Calculated properties

tetragonal ordered SrGa$_{2.5}$Al$_{1.5}$ [P$\bar{4}$m2] by r2SCAN => average interband ε₂ between 800 and 2500 nm 22
tetragonal Mn$_{2}$ZnGe [P4/mmm] by r2SCAN => 3d-projected local density of states at the Fermi level per eV per manganese atom 0.42, 3d-projected local density of states at the Fermi level per eV per zinc atom 0.009, 4s-projected local density of states at the Fermi level per eV per germanium atom 0.015, 4p-projected local density of states at the Fermi level per eV per germanium atom 0.21